Simulation summary

Compound  Symmetry  Functional  Remark  ΔHf [eV/atom]
KNaMg₂Bi₂  No. 99  DFT (LDA)  -  -0.5
BaAl₂Se₄  No. 40  MACE-MPA-0 (machine-learned potential)  -  -1.2
KLiO  P4/nmm  DFT (LDA)  doubtful: it includes the strain energy of another functional's geometry  -1.7
Ca₂AuP  No. 160  MS2  doubtful: it includes the strain energy of another functional's geometry  -0.8
SrMgS2  P4/mmm  DFT-PBEsol  -  -1.7
RbPCl6  C2/m  DFT-PBEsol  -  -1.0
LiBeP  No. 166  PET-OMAD-S+D3(BJ) (machine-learned potential)  -  -0.6
Ti2Al  P63/mmc  RPA@r2SCAN  -  -0.3